DFT results

C2 adsorbed on the Cu (111) facet
functional: rev-vdW-DF2
remark: this method missed its lab check
ΔE_f [CH4(g)/H2(g) reference]: 4.64 eV

CH3C(a) → CH3(a) + C(a) on IrSi(011) (Si termination, b < a < c)
functional: RPBE//rev-vdW-DF2
E_a from the adsorbed reactant: 2.15 eV

splitting of MoH(g) into atomic molybdenum and atomic hydrogen
functional: r²SCAN-D4//ωB97X-D3(BJ)
remark: not checked against measurements
BDE at 0 K: 2.30 eV

the reaction CH3CH2C(O)CHCCHC* + O* → CH3CH2C(O)CHCCC* + OH* on Ir(211)
functional: r²SCAN+rVV10//rev-vdW-DF2
remark: the same calculation in rev-vdW-DF2 missed its lab check
E_act vs. separately adsorbed reactants: 2.38 eV